Computed values

We ran r²SCAN+rVV10 on a Pca2_1 Hf0.5Zr0.5O2 (101) slab in vacuum (8 cation layers) (polar axis along c, alternating Hf and Zr planes, 1 HCl adsorbed per 37 Å² surface cell on each side) (remark: not checked against measurements; it may have no barrier to the lower form; only metastable) and found that its change from the bulk in the spacing between cation layers 7 and 8 (counted from the polarization's positive face) is -6.7 %.